When the (100) surface of C7H6AgF3N4O3S in P21 (ending in CO over F) is calculated with r2SCAN+rVV10, the outer atoms move out from slab middle (O) is -0.60 Å and the outer atoms move out from slab middle (C) is 0.13 Å.

We ran r2SCAN+rVV10 on a (110) slab of Cs<sub>2</sub>Ge<sub>2</sub>Se<sub>5</sub> in C2/c (terminated by Cs over Se and 2 Se) and found that its outer atoms move out from slab middle (Cs) is -0.36 Å.

We ran r2SCAN on a (210) slab of NbRhP in Pnma (terminated by P over Nb) and found that its outer atoms move out from slab middle (P) is -0.03 Å.

We ran r2SCAN on a (100) slab of magnesium tetraboride (MgB<sub>4</sub>) in Pnma (terminated by MgB over 2 B) and found that its outer atoms move out from slab middle (B) is -0.43 Å and its outer atoms move out from slab middle (Mg) is -0.51 Å.